First-principles data

According to GGA-PBEsol, Ti3Pt2PdCu2Al (space group Amm2) has a volume of 14.4 Å^3/atom.